r²SCAN+rVV10 predicts that a freestanding (011)-oriented Hf0.5Zr0.5O2 thin film 8 cation layers thick, cut from the ferroelectric orthorhombic Pca2_1 phase (P_s along c, interleaved Hf and Zr atomic layers, each surface carrying 2 H2O and the positive one donating 1 H⁺ to the negative one, counts per 37 Å² cell) (remark: not checked against measurements) has a distance between cation planes 7 and 8, counting from the positively polarised side of 1.702 Å.